{"formula": "Y2O3(111) (bixbyite, Ia-3, clean surface)", "case": "etch step CH2F2(g) → CH2F (on 1 O and 1 Y) + F (on 3 Y) (CH2F2 breaking its C-F bond), 1.94 nm² surface cell", "xc": "RPBE//r²SCAN+rVV10", "remark": "not checked against measurements", "energy change on adsorption of the intact reactant (negative if bound) [eV]": -0.21, "product energy relative to the separated reactants [eV]": -2.46}
{"formula": "amorphous ternary oxide containing indium and gallium in a mole ratio of 2 to 1", "case": "O atom (bonded to 2 In and 1 Ga; 3.19 Å from the defect) at interstitial H (charge -1; as a hydroxyl; nearest metals Ga at 2.4 Å, In at 2.5 Å, In at 2.6 Å, In at 2.6 Å and In at 2.9 Å)", "xc": "r2SCAN", "remark": "not checked against measurements; a learned potential made the glass; it may ionize in a larger cell; metals trap two of the electrons, and in HSE06 such forms are almost never as stable as charge +1; without the cell's charged background, about 0.2 eV higher per unit of positive charge; with the core hole its sign may differ", "O 1s XPS binding energy shift (initial-state approximation) referenced to the mean of all O sites in the defect-free film [eV]": 0.34, "initial-state O 1s core-level binding energy shift relative to the same atom in the defect-free structure [eV]": -0.01}
{"formula": "wurtzite GaN", "sg": "P63mc", "case": "P on N's site next to interstitial F, net spin 1 μB at charge 0 and 0 μB at charge -1", "xc": "HISS", "remark": "one charge is never the lowest (negative U); such values missed their lab check", "Franck–Condon relaxation energy in charge state 0 after a vertical transition from charge state -1 [eV]": 0.82, "Huang–Rhys S of the final charge state 0 after a vertical transition at the geometry of charge state -1": 21, "effective vibrational energy ħΩ of the charge 0 state along the 0/-1 configuration coordinate [meV]": 36, "Franck–Condon relaxation energy in charge state -1 after a vertical transition from charge state 0 [eV]": 1.11, "Huang–Rhys S of the final charge state -1 after a vertical transition at the geometry of charge state 0": 25, "effective vibrational energy ħΩ of the charge -1 state along the 0/-1 configuration coordinate [meV]": 41}
{"formula": "TS2 structure for aqueous-phase Ti–O scission of Ti(OH)3-OTi(OH)3 (a molecular model of TiO2) by the HF2⁻ anion", "case": "6 further explicit waters, etchant at 1 mol/L, a path on which the metal first binds the new group; at this point: Ti-F forms", "xc": "B3LYP-D4/C-PCM", "Ti–O distance to the leaving group [Å]": 1.893, "imaginary frequency (absolute value) [1/cm]": 63, "length of the forming Ti–F bond [Å]": 3.030, "angle between the forming bond and the leaving-group bond [degrees]": 72}
{"formula": "splitting of surface-bound CoH(PF3)4 into surface-bound Co(PF3)4 and H on the Co/Si-terminated (100) face of CoSi already carrying 2.6 N(CH3)2 adsorbates per square nanometer", "case": "surface cell area 1.56 nm²", "xc": "optB88-vdW//rev-vdW-DF2", "remark": "the same calculation in rev-vdW-DF2 missed its lab check on clean surfaces' barriers; it may split as it lands", "forward barrier Ea,fwd, referenced to the adsorbed reactant [eV]": 0.29}
{"formula": "reaction Mo((CH3)3CN)2(N(CH3)2)2* + O* → Mo((CH3)3CN)2(CH3NCH2)(N(CH3)2)* + OH* on Mo(321) precovered with 7.8 O per nm²", "case": "surface cell area 1.67 nm²", "xc": "rev-vdW-DF2", "remark": "the layer rearranges into a higher form than its reference, and a lower one may exist", "C–H distance in the transition state, breaking bond [Å]": 1.43, "transition-state H–O distance for the bond being formed [Å]": 1.23, "ν‡ (magnitude of the imaginary frequency, fixed slab) [1/cm]": 1528, "Q_ads^TS (Bader, net) [e]": -1.89, "ZPE(TS) − ZPE(reactant state) [eV]": -0.16}
{"formula": "zb-AlN:Sr,Si with Sr on 4.17% and Si on 4.17% of cation sites", "case": "fully relaxed, single Al44Sr2Si2N48 SQS", "xc": "r²SCAN+rVV10", "V per cation [Å³]": 21.34}
{"formula": "Cu2O", "sg": "Pn-3m, #224", "case": "N–H defect pair (N_O–H_i), charge 0, Cs symmetry, local vibrational mode: the 2nd highest of 5, a bend or wag of H across its bond to N", "xc": "RPBE at r²SCAN's lattice", "remark": "the structure may be metastable in r2SCAN", "ω_harm [1/cm]": 838}
{"formula": "reaction Ru(chd)(CO)3* → Ru(cyclo[CH2CHCHCHCHCH])(CO)3* + H* on Al-terminated RuAl(100) precovered with 14.9 Al per nm²", "case": "1.61 nm² cell, chd: 1,3-cyclohexadiene", "xc": "harmonic transition-state theory on RPBE//rev-vdW-DF2", "remark": "the surface itself rearranges; the layer is metastable; may be too fast, as any rise to the separated fragments isn't counted; the reactant is unbound in this method, so this means little", "log10 of the forward rate constant in s⁻¹ at 200 °C": -3.3, "log10 of the forward rate constant in s⁻¹ at 300 °C": -0.3, "log10 of the forward rate constant in s⁻¹ at 400 °C": 1.8}
{"formula": "Zn2SnO4", "sg": "P4_122, #91", "case": "Be substituting for Zn, site 4a, first shell 6 × O at 2.13 Å on average, μi = μi(elemental)", "xc": "r²SCAN with HSE06 band edges", "remark": "not checked against measurements", "ΔHf (EF = E_VBM + Eg/2) [eV]": -1.60, "lowest-formation-energy charge state at midgap [e]": 0.00}
{"formula": "near-interface N_O in an a-Al2O3/a-InGaZnO4 stack", "case": "site with 2 Ga, 1 In and 1 Zn neighbors in amorphous InGaZnO4, 6.6 Å away from interface 2", "xc": "r2SCAN", "remark": "one site in one model; a metastable level in HSE06; the glass itself may hold the carrier; includes a wider rearrangement of the stack; not converged with the cell's size; an unsure charge correction; the same calculation in HSE06 missed its lab check", "(+5/+4) charge transition level above the a-InGaZnO4 VBM [eV]": 1.14}
{"formula": "6-layer stack of BN in Ab Ca Bc Ca Ab Bc stacking", "case": "stacking listed bottom to top, anions in uppercase", "xc": "r²SCAN+rVV10", "remark": "not checked against measurements", "proportion of the valence-band-edge state localised in layer 6 from the bottom [%]": 0.00, "vacuum-aligned CBM at M (top-side vacuum reference) [eV]": -1.066, "layer 1 character of the conduction-band minimum (bottom layer = 1) [%]": 2, "layer 2 character of the conduction-band minimum (bottom layer = 1) [%]": 3, "layer 3 character of the conduction-band minimum (bottom layer = 1) [%]": 9, "layer 4 character of the conduction-band minimum (bottom layer = 1) [%]": 22}
{"formula": "AlN(0001) with 0.75 F per top-layer Al atom", "case": "surface F atom (bonded to Al; 0.3 Å below the adsorbate-free surface's top heavy atom) beside intact adsorbed CO, adsorbed at a surface density of 1.00 × 10¹⁴ per cm²", "xc": "HSE06 ΔSCF on r²SCAN+rVV10 geometries", "remark": "its lab check passed, but had no case like this; the slab has an unscreened polarization field; the slab's own field lowers the top's lines by roughly 0.55 eV against the substrate's; a bond of the surface opens", "binding energy Eb of the fluorine 1s level with respect to the vacuum level of the surface without adsorbates (calibrated to one measured line) [eV]": 691.05}
{"formula": "gaseous Rh(thd)(CO)2", "case": "name: dicarbonyl(2,2,6,6-tetramethyl-3,5-heptanedionato)rhodium", "xc": "G0W0@ωB97X-D3(BJ)//ωB97X-D3(BJ)", "remark": "not checked against measurements", "binding energy of occupied level 19, counted from the highest, with levels of like energy grouped [eV]": 15.0, "binding energy of occupied level 20, counted from the highest, with levels of like energy grouped [eV]": 15.2, "binding energy of occupied level 21, counted from the highest, with levels of like energy grouped [eV]": 15.4, "binding energy of occupied level 22, counted from the highest, with levels of like energy grouped [eV]": 15.6, "binding energy of occupied level 23, counted from the highest, with levels of like energy grouped [eV]": 15.8, "binding energy of occupied level 24, counted from the highest, with levels of like energy grouped [eV]": 15.9}
{"formula": "an adlayer of SiH on Ir(100)", "case": "1.19 nm² cell", "xc": "rev-vdW-DF2", "Φ at 0.8 adsorbates per nm² [eV]": 5.66, "adsorbate Bader charge, averaged over the adlayer, at 0.8 adsorbates/nm² [e]": 0.85, "Φ at 2.5 adsorbates per nm² [eV]": 5.39, "adsorbate Bader charge, averaged over the adlayer, at 2.5 adsorbates/nm² [e]": 0.86, "Φ at 5.0 adsorbates per nm² [eV]": 5.07, "adsorbate Bader charge, averaged over the adlayer, at 5.0 adsorbates/nm² [e]": 0.88}
{"formula": "(101) surface of α-cristobalite SiO2 with 4.9 Q³ silanols per nm²", "case": "reaction Mg-O-H* + AlMe3 → Mg-O-AlMe2* + CH4 (next cycle's ligand exchange; following O-H* + MgCp2 → O-Mg(C5H5)* + CpH and then O-Mg(C5H5)* + H2O → O-Mg(OH)* + CpH; the grafted Mg is bonded to two O and one OH of the surface), 1.63 nm² supercell", "xc": "transition-state theory on HSE06-D3(BJ)//r²SCAN+rVV10", "remark": "r2SCAN+rVV10 missed its lab check on barriers; the reference surface relaxed to a lower form; the starting fragment isn't quite the equation's; the surface rearranged as it relaxed", "log10 of the number of barrier crossings per second per free site from the gas at 1 Torr and 400 °C": 4.3}